When HfPtAl (space group P-62c) (relaxed using the r2SCAN functional) is calculated with r2SCAN meta-GGA, the a-axis ρ₀λ figure of merit in the constant-mean-free-path approximation is 50.7 ×10⁻¹⁶ Ω m², the ρ₀λ product along c (constant mean free path approximation) is 15.1 ×10⁻¹⁶ Ω m² and the resistivity scaling figure of merit ρλ (constant-λ approximation, from orientation-averaged σ) is 28.4 ×10⁻¹⁶ Ω m².
When PtPb3Bi (space group P42/mnm) (r2SCAN structure) is calculated with HSE06 hybrid DFT (remark: without dispersion, so weakly bound layers or chains may lie too far apart), the a-axis ρ₀λ figure of merit in the constant-mean-free-path approximation is 29.6 ×10⁻¹⁶ Ω m², the ρ₀λ product along c (constant mean free path approximation) is 14.8 ×10⁻¹⁶ Ω m² and the resistivity scaling figure of merit ρλ (constant-λ approximation, from orientation-averaged σ) is 22.2 ×10⁻¹⁶ Ω m².